DFT results

Ge(100)-(2×1), with one Cl on each dimer atom, etch step (*Ge)2(*GeCl)GeCl + HF(g) → (*Ge)2(*GeCl)GeF + HCl(g) (HF replacing Cl), 1.28 nm² cell by HSE06-D3(BJ)//r2SCAN+rVV10 with a CCSD(T) cluster correction (remark: r2SCAN+rVV10 missed its lab check on barriers) => activation energy from the adsorbed state 1.23 eV, ETS (relative to separated reactants) 1.03 eV, reverse activation energy relative to the adsorbed products 0.72 eV, overall activation barrier including desorption (largest uphill energy difference from any state to a later one) 1.23 eV
a-In-Zn-O (cation ratio In:Zn = 1:1), O atom (bonded to 2 In and 2 Zn at 2.04 to 2.25 Å), non-defective cell, melt-quench realization 2 by HSE06 on r2SCAN geometries (remark: such values missed their lab check; a learned potential made the glass) => oxygen-17 quadrupolar coupling C_Q -3.01 MHz
LaF3 (0001) surface, reaction La* + CO(g) → La(CO)* at a top La atom (originally bonded to 9 F), 1.33 nm² surface cell by RPBE//r2SCAN+rVV10 (remark: not checked against measurements) => reaction energy of the ligand's uptake -0.02 eV
cubic yttrium oxide, Sb substituting for Y (Sb_Y), charge -2, on the Y site with 6 O at 2.25 to 2.33 Å, atom: O with 1 Sb at 2.11 Å and 3 Y at 2.20 to 2.32 Å, 2.1 Å from the defect by HSE06 ΔSCF on r2SCAN geometries (remark: such values missed their lab check) => O 1s core-level shift relative to the perfect crystal -0.32 eV